First-principles data

With DFT-r2SCAN, we obtain for GdYbCd₂ in Fm3̄m, #225 a modulus of the Gd atomic spin moment with SO coupling of 7.25 Bohr magnetons.

Calculations on ScSb in Pm-3m with DFT-r2SCAN yield a calculated energy gap including spin-orbit interaction of 0.00 eV.

With DFT-r2SCAN, we obtain for KTlCr₂O₈ in P3̄, #147 an average QTAIM charge of K of 0.90 e, an average QTAIM charge of Tl of 1.83 e, an average QTAIM charge of Cr of 2.19 e and an average QTAIM charge of O of -0.89 e.

With DFT-r2SCAN, we obtain for LaAg6Zn2 in P4/mmm an ε′(633 nm) of -16 and an absorptive part ε_2 of the complex permittivity for 633 nm light of 11.

Calculations on Ga₁₂Al₆Ge in R3̄, #148 with DFT-r2SCAN yield an interband part of Im ε(ω) at a photon energy of 0.5 eV of 232, an interband part of Im ε(ω) at a photon energy of 0.75 eV of 126, an interband part of Im ε(ω) at a photon energy of 1 eV of 82, an interband part of Im ε(ω) at a photon energy of 1.25 eV of 58, an interband part of Im ε(ω) at a photon energy of 1.5 eV of 42 and an interband part of Im ε(ω) at a photon energy of 2 eV of 24.

Calculations on Rh₅CuIn₄ in P4/mmm, #123 with DFT-r2SCAN yield an EFG V_zz (Cu) of 2.23 ×10²¹ V/m², a quadrupole asymmetry parameter for copper of 0.00, an absolute value of the nuclear quadrupole coupling constant of copper of 11.9 MHz and a highest nuclear quadrupole resonance frequency of copper of 5.94 MHz.

Calculations on Ba₂CaPdO₆ in Fm3̄m, #225 with DFT-r2SCAN yield a magnetic moment of 0.20 μB per atom.

With DFT-r2SCAN, we obtain for Ba₄HgIn in P4/mmm, #123 a bandwidth of hyperbolic dispersion of 0.00 eV and an interband ε_2 averaged over 800–2500 nm of 26.

Experiment gives Rb2MoCl6 (Fm-3m) a Curie-Weiss temperature of -176 K. With r2SCAN+U+rVV10, we obtain for Rb₂MoCl₆ in R3̄m, #166 a paramagnetic Curie temperature θ_p of -1.2 K.

Calculations on CaZr₄Se₈ in R3̄m, #166 with r2SCAN+rVV10 yield a bulk modulus B_0 of 43 GPa.

Calculations on Ti₃NbN₄ in Pm3̄m, #221 with DFT-r2SCAN yield an interband part of Im ε(ω) at a photon energy of 0.5 eV of 36, an interband part of Im ε(ω) at a photon energy of 0.75 eV of 14, an interband part of Im ε(ω) at a photon energy of 1 eV of 7.1, an interband part of Im ε(ω) at a photon energy of 1.25 eV of 5.3, an interband part of Im ε(ω) at a photon energy of 1.5 eV of 3.8 and an interband part of Im ε(ω) at a photon energy of 2 eV of 1.8.

Calculations on KO4H4F in Pbca with r2SCAN shifted to the HSE06 gap yield a direct-transition absorption onset at α = 1 × 10⁴ cm⁻¹ of 7.10 eV, a calculated absorption edge offset above E_g of 0.13 eV, a direct-transition absorption onset at α = 10 × 10⁴ cm⁻¹ of 8.39 eV, an absorption coefficient at 589 nm from direct transitions of 0.00 per μm and an ideal solar cell efficiency for a 0.5 μm thick absorber with direct absorption only of 0.0 %.

With r2SCAN+rVV10 shifted to the HSE06 gap, we obtain for K2TlInI4 in P2/m a direct-transition absorption onset at α = 1 × 10⁴ cm⁻¹ of 3.48 eV, a calculated absorption edge offset above E_g of 0.21 eV, a direct-transition absorption onset at α = 10 × 10⁴ cm⁻¹ of 4.02 eV, an absorption coefficient at 589 nm from direct transitions of 0.00 per μm and an ideal solar cell efficiency for a 0.5 μm thick absorber with direct absorption only of 1.5 %.

Calculations on sodium barium orthovanadate in Cmcm, #63 with DFT-HSE06 yield a calculated E_g^dir of 4.98 eV and a calculated energy gap including spin-orbit interaction of 4.97 eV.

With r2SCAN+U, we obtain for MnFeCrO4 in P4122 an EFG V_zz (Cr) of -0.93 ×10²¹ V/m², a quadrupole asymmetry parameter for chromium of 0.36, an absolute value of the nuclear quadrupole coupling constant of chromium of 3.36 MHz and a highest nuclear quadrupole resonance frequency of chromium of 1.71 MHz.

Calculations on BaNiAl₄ in Cmcm, #63 with DFT-r2SCAN yield an interband part of Im ε(ω) at a photon energy of 0.5 eV of 65, an interband part of Im ε(ω) at a photon energy of 0.75 eV of 54, an interband part of Im ε(ω) at a photon energy of 1 eV of 43, an interband part of Im ε(ω) at a photon energy of 1.25 eV of 29, an interband part of Im ε(ω) at a photon energy of 1.5 eV of 26 and an interband part of Im ε(ω) at a photon energy of 2 eV of 22.